Simulation summary

At the DFT (r2SCAN) level, Bi impurity at the Σ7 (321)[-111] symmetric tilt grain boundary of face-centered cubic Au (one impurity atom per 0.95 nm²) (remark: not checked against measurements; the fracture surfaces are metastable) shows an energy change on moving the solute from a substitutional site in bulk Au to its most stable site on either fracture surface of -1.70 eV.